First-principles data

RPBE//r2SCAN+rVV10 run on α-cristobalite SiO2(101) with 4.9 single silanols per nm², reaction O-GaMe2* + H → O-GaMe(CH2)* + H2 (hydrogen abstraction by a radical; following O-H* + GaMe3 → O-GaMe2* + CH4; the grafted Ga is bonded to one O and one OH of the surface), 1.63 nm² cell (remark: not checked against measurements) finished: ΔE‡ relative to the adsorbed reactants = 0.24 eV, TS energy relative to isolated reactants = 0.28 eV, reverse barrier (from an intermediate) = 0.37 eV, overall barrier height including desorption, max(Ej − Ei) over all states i and later states j = 0.28 eV